First-principles data

rev-vdW-DF2 run on (101)-oriented alpha-cristobalite SiO2 with 4.9 Q3 Si-OH surface sites per nm², band of the bend of OH bonded to Si (the highest in wavenumber of 3 such; one mode per cell) at the reacting site before the step Mg-O-H* + HfCl4 → Mg-O-HfCl3* + HCl (earlier: MgCp2 binds at O-H and loses Cp as CpH, then H2O replaces the grafted group's Cp with OH, releasing CpH), 1.6 nm² cell (remark: such values missed their lab check in r2SCAN+rVV10; other bonds also changed, which the equation doesn't show) finished: harmonic frequency ω = 1041 1/cm